At the r2SCAN+rVV10 level, monoclinic As4Sn3 (C2/m, monoclinic) shows a ρλ along the worst axis of 87.9 ×10⁻¹⁶ Ω m².
According to r²SCAN, rhombohedral Y2Zn2Zr3 (R3m, rhombohedral) has a ρλ along the worst axis of 143 ×10⁻¹⁶ Ω m².
At the r²SCAN level, tetragonal NiPdPtRh (I-4m2, tetragonal) shows a ρλ along the worst axis of 11.8 ×10⁻¹⁶ Ω m² and a spin polarisation of the current of -12 %.
At the r²SCAN level, Mg5Rh2Pt (Pbam) shows a ρλ along the worst axis of 19.6 ×10⁻¹⁶ Ω m².
According to r²SCAN, monoclinic NiScY (C2/m, monoclinic) has a ρλ along the worst axis of 25.7 ×10⁻¹⁶ Ω m² and a spin polarisation of the current of 4 %.
According to r²SCAN, monoclinic BiCs2Tl3 (C2/c, monoclinic) has a ρλ along the worst axis of 526 ×10⁻¹⁶ Ω m².
According to r²SCAN, Ti4Ni2Pt3 (C2/m) has a ρλ along the worst axis of 23.3 ×10⁻¹⁶ Ω m².
According to r²SCAN, monoclinic SeV2 (C2/m, monoclinic) has a ρλ along the worst axis of 61.6 ×10⁻¹⁶ Ω m².
According to r²SCAN, BaAg3Si (I4mm) has a ρλ along the worst axis of 27.4 ×10⁻¹⁶ Ω m².
According to r²SCAN, orthorhombic C2SeTi4 (Cmcm, orthorhombic) has a ρλ along the worst axis of 26.8 ×10⁻¹⁶ Ω m².
At the r²SCAN level, rhombohedral Cu3Pt5 (R-3m, rhombohedral) shows a ρλ along the worst axis of 9.65 ×10⁻¹⁶ Ω m².
According to r²SCAN, Cu2AlSe2S (Cc) has a ρλ along the worst axis of 32.6 ×10⁻¹⁶ Ω m².